formula	system	theory	remark	result
amorphous InGaZnO_x (In/Ga/Zn molar ratio 2/1/2)	Ga atom (neighbours O at 1.82, 1.83 and 1.86 Å; H at 1.63 Å; nearest metal Zn at 2.96 Å; 1.63 Å from the defect) at an O vacancy holding two H (charge 0; as two H on metals; the missing O was bonded to 1 In, 1 Ga and 1 Zn; nearest metals Ga at 1.7 Å, Zn at 2.1 Å, In at 2.2 Å, Zn at 3.4 Å and Ga at 3.5 Å)	r²SCAN	such values missed their lab check; a learned potential made the glass	quadrupole coupling C_Q of ⁷¹Ga -9.8 MHz; field-gradient asymmetry η 0.66
silicon-I	Zn at a substitutional site paired with the Cr interstitial (Zn_Si–Cr_i), lowest-energy structure taken separately for each charge	DD-r2SCAN	-	transition level above valence band (+1/0) 0.42 eV; pressure coefficient of the transition level's height above the valence band (+1/0) 0 meV/GPa; pressure coefficient of the transition level's depth below the conduction band (+1/0) -17 meV/GPa